Simulation summary

Q: What does rev-vdW-DF2 give for HfPt2S6 [R-3, rhombohedral]?
A: The volume is 20.3 Å³ per atom.

Task: estimate the DFT (LDA) result for SrMgGa2 [Fm-3m].
Answer: volume 21.9 Å³ per atom